At the PBEsol level, BaSb2B2O7 (space group R32) shows a theoretical smallest direct gap of 2.923 eV.
According to PBEsol, Ta3P5 (space group Cmcm) (remark: doubtful: this method may have relaxed the cell to another structure than the given one) has a density of states within about 0.4 eV of the Fermi level of 0.427 states/eV per atom.